Simulation summary

RuTi (space group Pm-3m, cubic), Sc diffusion via vacancies, substitutional on the Ti site, paired with V_Ti
functional: optB86b-vdW on r2SCAN geometries
remark: the same calculation in r2SCAN missed its lab check; an upper bound
activation energy of diffusion at a fixed vacancy concentration: 2.62 eV